First-principles data

compound	space group	functional	remark	E_mix (ref. BaTeS₃ and BaSnS₃, both Pnma) [meV per atom]
Ba2SnTeS6	Pmn21	HSE06 hybrid DFT	doubtful: it includes the strain energy of another functional's geometry	60.12